| formula | space group | method | remark | result |
|---|---|---|---|---|
| Ni2Pt5Ge | Pbam | r²SCAN | - | N(E_F) with SOC 0.46 per eV per atom |
| Pb2Pa2O7 | Cmmm | r²SCAN | - | electron effective mass m_n* (density of states) 1.7 m_0; N_c at room temperature 5.5e+19 cm^-3; E_CB2 − E_CB1 0.45 eV; effective mass of a hole (m*_h) 0.95 m_0; density of states effective mass of holes 1.5 m_0; effective density of states for holes at room temperature 4.5e+19 cm^-3 |
| Li(N2H4)(BH4) | Cc | r²SCAN+rVV10 shifted to the HSE06 gap | - | refractive index along the b axis at 589 nm 1.56; n at 589 nm along the indicatrix axis 4° from the crystallographic c axis 1.56; refractive index at 589 nm nearly normal to the bc plane 1.58 |
| Sc5Ni4Cu | P4/mmm | r²SCAN | metallic, and in good metals electrons carry most of the heat | bulk modulus divided by modulus of rigidity 2.52; longitudinal sound velocity 5.59 km s⁻¹; v_t 2.85 km s⁻¹; mean sound velocity v_m 3.19 km s⁻¹; Debye temperature 378 K; lower limit of lattice thermal conductivity 1.0 W/mK |
| Sc3NiAl5 | P-62m | r²SCAN | - | unscreened free-electron (Drude) plasma energy 3.21 eV; minimum unscreened plasma energy over polarizations 2.87 eV; lowest plasmon frequency 14.89 eV; plasmonic FOM (−Re ε/Im ε) at 633 nm 0.07; solar absorptance at zero transmittance 44 %; luminous transmittance of a 10 nm thick film 23 % |
| LiCeF5 | I41/a | HSE06 | - | theoretical minimum direct energy gap 4.51 eV; theoretical band gap including spin-orbit coupling 4.33 eV; theoretical lowest direct bandgap including spin-orbit interaction 4.33 eV |
| LaPt2Zn | Pmmn | r²SCAN | - | plasma frequency ω_p 4.51 eV; v_F,rms 6.84 ×10⁵ m/s; ρ_0λ product 17.3 ×10⁻¹⁶ Ω m²; lowest Drude plasma frequency 1.93 eV; largest principal plasma frequency 5.46 eV; ρ × λ (best axis) 12.3 ×10⁻¹⁶ Ω m² |
| Ca5Al2P6 | Pbam | r²SCAN | - | formation energy relative to the convex hull 12 meV per atom; cohesion energy 4.13 eV/atom; theoretical density 2.56 g cm⁻³ |
| La3Ni2P2N3 | I4/mmm | r²SCAN | - | interband part of Im ε(ω) at a photon energy of 3 eV 8.0; interband part of Im ε(ω) at a photon energy of 5 eV 5.3 |
| BaPuO4(OH)·H2O | P-1 | r²SCAN | - | theoretical bandgap 2.19 eV |
| K3MnO3 | P21/c | HSE06 | - | theoretical bandgap 3.16 eV |
| C8H5Cl2NO2S4 | P-1 | r²SCAN+rVV10 | - | formation energy relative to the convex hull 315 meV per atom; cohesion energy 4.61 eV/atom; theoretical density 1.88 g cm⁻³ |
| BaSrPdCu | R3m | r²SCAN+rVV10 | - | Ba 5p orbital occupancy per atom 6.0; barium 5p band centre (filled states only, Fermi level at zero) -14.18 eV; Pd 4d orbital occupancy per atom 9.7; palladium 4d band centre (filled states only, Fermi level at zero) -2.98 eV; Cu 3d orbital occupancy per atom 9.8; copper 3d band centre (filled states only, Fermi level at zero) -2.76 eV |
| brezinaite (Cr3S4) | C2/m | r²SCAN | - | bulk elastic modulus 76 GPa |
| CsK2CuO2 | I4/mmm | r²SCAN | - | electron effective mass m_n* (density of states) 3.6 m_0; N_c at room temperature 1.7e+20 cm^-3; E_CB2 − E_CB1 1.40 eV; effective mass of a hole (m*_h) 6.4 m_0; density of states effective mass of holes 9.7 m_0; effective density of states for holes at room temperature 7.6e+20 cm^-3 |
| Zr2TaGe2 | P4/mbm | r²SCAN | - | reflectivity at 450 nm 44 %; reflectivity at 550 nm 46 %; reflectivity at 633 nm 47 %; reflectivity at 650 nm 48 % |
| CuNiAlF6 | P-31c | r²SCAN+U | - | Cu 3d orbital occupancy per atom 9.9; band center ε_3d − E_VBM of occupied Cu states -0.34 eV; Ni 3d orbital occupancy per atom 8.2; band center ε_3d − E_VBM of occupied Ni states -5.68 eV; Al 3p orbital occupancy per atom 0.5; band center ε_3p − E_VBM of occupied Al states -8.68 eV |
| KPtF6 | R-3 | r²SCAN | - | formation enthalpy -1.93 eV/atom |
| Pd2CuAl3 | P4/mmm | r²SCAN | - | reflectivity at 450 nm 52 %; reflectivity at 550 nm 49 %; reflectivity at 633 nm 49 %; reflectivity at 650 nm 54 % |
| C16H26N2S2 | P-1 | r²SCAN+rVV10 | - | hole mass 7° off the a-axis 3.2 m_0; hole effective mass at 8° from the c* axis 10 m_0; hole effective mass at 10° from the b axis 18 m_0 |
| alpha-quartz-type BeF2 | - | r²SCAN | - | mean Bader basin volume V_Bader of Be 1.3 Å^3; mean Bader basin volume V_Bader of F 15.6 Å^3 |
| Sc3NiSi2 | Pnma | r²SCAN | - | minimum nickel–silicon bond distance d_min 2.33 angstrom; minimum scandium–nickel bond distance d_min 2.62 angstrom |
| Nb3SBr4Cl3 | P3m1 | r²SCAN+rVV10 | - | splitting of the top two valence bands 0.00 eV |
| KRhPbH6 | F-43m | r²SCAN shifted to the HSE06 gap | - | photon energy hν at the 10 per micron onset of direct absorption 4.06 eV; α_direct at λ = 589 nm 0.00 per μm; photovoltaic efficiency limit of a 0.5 μm film from direct optical transitions 3.5 % |
| Sr2V(BO3)2 | R-3m | r²SCAN+U | - | electron effective mass 0.55 m_0 |
| CaPdAl3 | Pnma | r²SCAN | - | mean Bader basin volume V_Bader of Ca 14.7 Å^3; mean Bader basin volume V_Bader of Pd 34.0 Å^3; mean Bader basin volume V_Bader of Al 16.0 Å^3 |
| CaMg14VO16 | P4/mmm | r²SCAN+U | - | modulus of rigidity (G) 125 GPa; modulus of elasticity 299 GPa; Poisson's ratio (μ) 0.19; theoretical density 3.68 g cm⁻³; bulk modulus under hydrostatic loading 162 GPa; universal anisotropy index (5G_V/G_R + K_V/K_R − 6) 0.07 |
| Ti8C2N | C2/m | r²SCAN | - | DOS at the Fermi level 0.66 per eV per atom |
| BaZnIn | P63/mmc | r²SCAN | - | absolute value of eQV_zz/h at the indium nucleus 267 MHz; max. NQR freq. (In) 44.6 MHz |
| Th2TaNbN6 | P21/c | r²SCAN shifted to the HSE06 gap | - | theoretical absorption threshold measured from the band-gap energy 0.18 eV; photon energy hν at the 10 per micron onset of direct absorption 1.87 eV; α_direct at λ = 589 nm 22 per μm; photovoltaic efficiency limit of a 0.5 μm film from direct optical transitions 28.4 % |
| Y5GeSe4 | I4/m | r²SCAN | - | DOS at the Fermi level 0.39 per eV per atom |
| BaCaAu2Ga2 | P-3m1 | r²SCAN | - | interband part of Im ε(ω) at a photon energy of 0.5 eV 23; interband part of Im ε(ω) at a photon energy of 0.75 eV 16; interband part of Im ε(ω) at a photon energy of 1 eV 15; interband part of Im ε(ω) at a photon energy of 1.25 eV 18; interband part of Im ε(ω) at a photon energy of 1.5 eV 26; interband part of Im ε(ω) at a photon energy of 2 eV 18 |